Within r²SCAN+rVV10, the band of the bend of OH bonded to Si (the lower in wavenumber of 2 such; 2 modes per cell) at the reacting site before the step Al-O-H* + HfCl4 → Al-O-HfCl3* + HCl (earlier: AlMe3 monomer binds at O-H and loses Me as CH4, then H2O replaces the grafted group's Me with OH, releasing CH4 (twice)) on Q³ α-cristobalite SiO2(101) surface (4.9 SiOH nm⁻²) (cell covering 1.6 square nanometres) (remark: less sure, as it couples to atoms that were held) is found to have a share of the named motion in the band of 47 %.